{"formula": "orthorhombic Ba-Sr compound Ba2Sr", "sg": "Immm", "xc": "r²SCAN", "unscreened free-electron (Drude) plasma energy [eV]": 2.05, "smallest principal value of unscreened ħω_p [eV]": 1.86, "ħω of the lowest plasmon [eV]": 6.93, "localised surface plasmon Q factor (−ε1/ε2) for 633 nm light": 0.67, "solar absorptance αs (opaque) [%]": 44, "T_vis of a 10 nm film [%]": 53}
{"formula": "MgIn4Sn", "sg": "P-6m2", "xc": "r²SCAN", "per-atom electron population of the occupied In(5s) states": 1.4, "In 5s-band center vs. EF (occupied states) [eV]": -4.60, "per-atom electron population of the occupied In(5p) states": 1.9, "In 5p-band center vs. EF (occupied states) [eV]": -3.53, "per-atom electron population of the occupied Sn(5s) states": 1.6, "Sn 5s-band center vs. EF (occupied states) [eV]": -6.47}
{"formula": "La4Ce3YN8", "sg": "R-3m", "xc": "r²SCAN", "magnetization [T]": 0.068, "degree of spin polarisation at the Fermi energy [%]": 62}
{"formula": "cubic barium copper niobium oxide (Ba4CuNb3O12)", "sg": "Im-3m", "xc": "r²SCAN", "EFG asymmetry parameter η at the Nb site": 0.00, "absolute value of the nuclear quadrupole coupling constant of niobium [MHz]": 182, "highest Nb NQR frequency [MHz]": 30.3}
{"formula": "orthorhombic SrCaMgSbP", "sg": "Cmc2_1", "xc": "r2SCAN+rVV10", "elastic stiffness constant C11 [GPa]": 91.4, "elastic stiffness constant C12 [GPa]": 25.8, "elastic stiffness constant C13 [GPa]": 32.9, "elastic stiffness constant C22 [GPa]": 70.6, "elastic stiffness constant C23 [GPa]": 23.5, "elastic stiffness constant C33 [GPa]": 79.2}
{"formula": "Mg4Rh5Ge", "sg": "P4/mmm", "xc": "r²SCAN", "ε2 at 0.5 eV excluding the intraband (Drude) term": 65, "ε2 at 0.75 eV excluding the intraband (Drude) term": 41, "ε2 at 1 eV excluding the intraband (Drude) term": 21, "ε2 at 1.25 eV excluding the intraband (Drude) term": 17, "ε2 at 1.5 eV excluding the intraband (Drude) term": 18, "ε2 at 2 eV excluding the intraband (Drude) term": 15}
{"formula": "rhombohedral copper titanium sulfide (CuTi3S6)", "sg": "R-3", "xc": "r²SCAN", "perceptual lightness L*": 66, "CIELAB a* (+ red, − green)": -2, "b*": 6, "C*ab": 7}
{"formula": "Sc2Ni3IrGe4", "sg": "P-4m2", "xc": "r²SCAN", "average QTAIM atomic volume of Sc [Å^3]": 11.5, "average QTAIM atomic volume of Ni [Å^3]": 14.1, "average QTAIM atomic volume of Ir [Å^3]": 21.1, "average QTAIM atomic volume of Ge [Å^3]": 16.3}
{"formula": "orthorhombic yttrium scandium oxide (YSc4O)", "sg": "Cmcm", "xc": "r²SCAN", "cell volume per atom [Å³/atom]": 21}
{"formula": "rhombohedral potassium lithium rhodium fluoride (K2LiRh3F12)", "sg": "R-3m", "xc": "r2SCAN shifted to the HSE06 gap", "long-wavelength refractive index": 1.66, "ε∞": 2.75, "optical constant n at 589 nm": 1.70, "Δn (long-wavelength limit)": 0.036, "double refraction for 589 nm light": 0.064, "Vd": 19}
{"formula": "cubic rubidium sodium scandium iodide (Rb2NaScI6)", "sg": "Fm-3m", "xc": "r2SCAN+rVV10 shifted to the HSE06 gap", "long-wavelength refractive index": 1.93, "ε∞": 3.72, "optical constant n at 589 nm": 2.01, "Vd": 14, "absorption threshold for vertical transitions at α = 1 μm⁻¹ [eV]": 3.49, "theoretical onset–gap separation (E_onset − E_gap) [eV]": 0.14}
{"formula": "fluorite-type AuGa2", "xc": "r²SCAN", "plasma energy [eV]": 7.89, "root-mean-square Fermi velocity [×10⁵ m/s]": 12.5, "product of resistivity and mean free path [×10⁻¹⁶ Ω m²]": 10.4}
{"formula": "orthorhombic thallium manganese vanadium sulfide (TlMnVS3)", "sg": "Cmcm", "xc": "r²SCAN", "cell volume per atom [Å³/atom]": 21}
{"formula": "orthorhombic strontium zinc aluminum germanide (SrZn2AlGe)", "sg": "Imm2", "xc": "r²SCAN", "unscreened free-electron (Drude) plasma energy [eV]": 4.65, "smallest principal value of unscreened ħω_p [eV]": 2.61, "ħω of the lowest plasmon [eV]": 13.21, "solar absorptance αs (opaque) [%]": 46, "T_vis of a 10 nm film [%]": 19, "bandwidth of hyperbolic dispersion [eV]": 0.53}
{"formula": "tetragonal Zn-Ga-Al compound Zn9GaAl2", "sg": "P4/mmm", "xc": "r²SCAN", "DOS at EF [per eV per atom]": 0.29}
{"formula": "tetragonal Ca-Mg-Pd compound CaMg3Pd4", "sg": "P4/mmm", "xc": "r²SCAN", "perceptual lightness L*": 83, "CIELAB a* (+ red, − green)": -1, "b*": 4, "C*ab": 4}
{"formula": "orthorhombic MgI2·8H2O", "sg": "Cmce", "xc": "HSE06", "theoretical minimum direct band gap [eV]": 5.12, "theoretical band gap with SOC [eV]": 4.81, "theoretical direct gap Eg,dir with spin-orbit coupling included [eV]": 4.86}
{"formula": "tetragonal gadolinium manganese silicide (GdMnSi)", "sg": "P4/nmm", "xc": "r²SCAN", "plasma energy [eV]": 1.49, "root-mean-square Fermi velocity [×10⁵ m/s]": 2.07, "product of resistivity and mean free path [×10⁻¹⁶ Ω m²]": 50.8, "minimum plasma frequency [eV]": 1.42, "maximum plasma frequency [eV]": 1.52, "product of bulk resistivity and mean free path (ρ0λ) along the optimal axis [×10⁻¹⁶ Ω m²]": 49.1}
{"formula": "tetragonal actinium iron cobalt silicide (Ac2Fe3CoSi4)", "sg": "P-4m2", "xc": "r²SCAN", "theoretical band gap [eV]": 0.0}
{"formula": "monoclinic barium cerium technetium nitride (BaCeTcN4)", "sg": "P2_1/m", "xc": "r²SCAN", "formation enthalpy [eV/atom]": -1.0}
{"formula": "rhombohedral potassium holmium uranium sulfide (K3Ho3US8)", "sg": "R-3m", "xc": "r2SCAN+rVV10", "cell volume per atom [Å³/atom]": 27}
{"formula": "monoclinic Co3GeSe5", "sg": "P2/m", "xc": "r²SCAN", "minimum cobalt–selenium bond distance d_min [Å]": 2.31, "minimum cobalt–germanium bond distance d_min [Å]": 2.40}
{"formula": "hexagonal potassium molybdenum selenide (KMo3Se3)", "sg": "P6_3/m", "xc": "r²SCAN", "wavelength of the dip in reflectivity [nm]": 400, "reflectivity at the bottom of the spectral dip [%]": 39}
{"formula": "CdMn3Cl8", "sg": "R-3m", "xc": "r2SCAN+U+rVV10", "density of states effective mass for electrons [m_e]": 0.66, "conduction band effective density of states Nc at room temperature [cm^-3]": 1.3e+19, "splitting between the lowest CB and the next like-spin CB [eV]": 0.32, "mh* [m_e]": 3.8, "valence-band density-of-states effective mass [m_e]": 7.1, "valence band effective density of states Nv at room temperature [cm^-3]": 4.8e+20}